First-principles data

When LiTaNb2O8 (P-1) is calculated with DFT (PBEsol) (remark: doubtful), the hole mass (harmonic mean over directions) is 2.238 m_e.
When monoclinic RbAgHgTe2(100) (C2/m) (6.9 Å thin film) is calculated with r2SCAN meta-GGA, the electron affinity is 3.05 eV.
We ran DFT (PBEsol) on a (001)-cut slab of ThCo (~8 Å thick) and found that its density of states within about 0.2 eV of the Fermi level is 0.910 states/eV per atom.
When gallium incorporated on the germanium sublattice (GaGe) in orthorhombic Cr3GeC (Cmcm) (1 of 6 replaced) is calculated with HSEsol (remark: doubtful), the net spin moment of the cell is 22.21 μB.
We ran DFT-LDA on orthorhombic YIrSi(010) (Pnma) (6.3 Å thin film) and found that its work function is 3.89 eV.
When trigonal Hf3VC2As2 (P3m1) is calculated with SCAN+rVV10, the density of states within about 0.4 eV of the Fermi level is 0.437 states/eV per atom.
When the neutral magnesium vacancy (VMg) in cubic MgLa2Zn (Fm-3m) (supercell size: 32 atoms, reference: pure elements) is calculated with DFT (PBEsol), the formation energy is 0.63 eV.
We ran DFT-LDA on cobalt incorporated on the germanium sublattice (CoGe) (8-fold site) in orthorhombic Ca5Ge3O (Fmmm) (1 of 12 replaced) (remark: doubtful: it includes the strain energy of another functional's geometry) and found that its substitution energy is 3.95 eV.
When the (110) surface of TiV2 (I4/mmm) (6.4 Å film) is calculated with HSE06 hybrid DFT (remark: doubtful: it includes the strain energy of another functional's geometry), the surface energy is 2.48 J/m².
We ran r2SCAN meta-GGA on tantalum incorporated on the hafnium sublattice (Ta_Hf) in hexagonal Hf3V2Ge3 (P6_3/mcm) (1 of 12 replaced) and found that its density of states within about 0.4 eV of the Fermi level is 0.568 states/eV per atom.
In experiments on undoped Ga0.25Al0.75As (alloy, F-43m), the band gap is 2.0 eV (300 K, indirect, Schottky barrier photoresponse). When a neutral gallium antisite on the aluminum site (GaAl) (site 2 of 2) in tetragonal GaAl3As4 (I-42m) (periodic cell with 32 atoms) is calculated with HSE06 hybrid DFT (remark: doubtful), the calculated widest gap near the Fermi level is 2.062 eV.
We ran DFT (PBEsol) on a neutral K antisite on the Rb site (next to 4 Bi, 3 Na and 4 Rb) in Rb-K-Na-Bi compound Rb3KNa2Bi2 (#156) (32 atoms per supercell, pure elements as reference) and found that its formation energy is -0.02 eV.